First-principles data

At the DFT-PBEsol level, Pb5SSe2Te2 (R3m) (remark: doubtful) shows an average electron effective mass of 0.12 mₑ.